Computed values

YCu2AlGa (I4mm, tetragonal) by DFT-r2SCAN => density of states within about 0.2 eV of the Fermi energy 0.475 states/eV per atom
IrGa2Al6 (P-62m) by DFT-HSE06 => density of states within about 0.2 eV of the Fermi energy 0.227 states/eV per atom, G_VRH 46.40 GPa, VRH-averaged elastic modulus E 119.3 GPa, elastic tensor component C11 189.6 GPa, elastic tensor component C12 53.21 GPa, elastic tensor component C13 67.35 GPa
MnPdN2 (I-42d), -3.6% uniaxial strain along [100], other dimensions held by DFT-r2SCAN => density of states within about 0.2 eV of the Fermi energy 0.687 states/eV per atom, ΔE vs. the undeformed cell 11.90 meV per atom, σ_uniaxial (tensile > 0) -10.04 GPa
CrTiBr5 (Immm) by r2SCAN+rVV10 => density of states within about 0.2 eV of the Fermi energy 0.463 states/eV per atom, DOS spin polarization near E_F 100 %, maximum local spin moment 3.877 μ_B